DFT results

ordered In0.75Al0.25N (P-43m, #215) ((001) in-plane biaxial strain of +1%) was studied in PET-MAD-S 1.6 (machine-learned potential), where its volume per atom equals 14.2 Å³/atom.
P2S3 (P21/c, #14) was studied in r²SCAN+D3(BJ), where its Γ-point frequency of the computational cell's topmost phonon branch equals 512.3 1/cm.
MgCdZn2Te3S (Cm, #8) was studied in optPBE-vdW, where its ΔHf equals -0.65 eV per atom.
Within PET-OMat-S (machine-learned potential), CsKNa2Te2 (P4mm) (+1.2% biaxial strain in the (110) plane) (remark: without LO-TO splitting) is found to have a highest-frequency Γ mode without LO–TO splitting of 169 1/cm.
Y3GaO6 (R3, #146) was studied in DFT (PBEsol), where its optical birefringence (extraordinary minus ordinary) equals -0.062.
CdIn2PbAs4 (I-42m, #121) was studied in DFT (PBEsol), where its stiffness matrix element C44 equals 30.72 GPa, its Poisson's ratio (Voigt–Reuss–Hill average) equals 0.311, its longitudinal sound speed in the polycrystalline material equals 3.669 km s⁻¹, its shear sound speed (polycrystalline) equals 1.923 km s⁻¹ and its Debye temperature derived from elastic moduli equals 208.8 K.
La2Rh4NiPdB2 (I4/mmm, #139) was studied in HISS, where its electronic density of states near the Fermi level (within about 0.2 eV) equals 0.115 states/eV per atom.
Within DFT (PBEsol), ordered La3Zn0.5Cd1.5 (Amm2, #38) is found to have a longitudinal sound speed in the polycrystalline material of 2.953 km s⁻¹, a shear sound speed (polycrystalline) of 1.639 km s⁻¹ and a Debye temperature derived from elastic moduli of 177.7 K.
Within HSE06 hybrid DFT, Ti4CSb2N (P-3m1, #164) (remark: doubtful: it includes the strain energy of another functional's geometry) is found to have a ΔHf of -0.96 eV per atom.
Within vdW-DF3-opt2, ZrNb5 (Cmmm, #65) is found to have an electronic density of states near the Fermi level (within about 0.2 eV) of 1.608 states/eV per atom.
Within DFT (PBEsol), In2AlAsSb2 (P3m1, #156) ((0001) in-plane biaxial strain of +2%) is found to have a volume per atom of 31.4 Å³/atom.
Au5Sn (R32) (at 15 GPa) was studied in DFT (PBEsol), where its lowest optical phonon frequency at Γ (imaginary shown as negative) equals 54.42 1/cm.